NiV$_2$Se$_6$ in C2/m, Sn$_{\mathrm{V}}$ defect, 1/6 substitution by rVV10 => ΔE$_{sub}$ 2.51 eV
C11b molybdenum digermanide, Mn$_{\mathrm{Mo}}$ defect, 1/9 substitution by r2SCAN+rVV10 => ΔE$_{sub}$ 1.10 eV
Sc$_4$BBi$_2$ in I4/mmm, Sb$_{\mathrm{Bi}}$ defect, 1/10 substitution by HSE => ΔE$_{sub}$ -0.49 eV
CrSnO$_2$ in P6$_3$/mmc, Pb$_{\mathrm{Sn}}$ defect, 1/8 substitution by GGA-PBEsol => ΔE$_{sub}$ 0.46 eV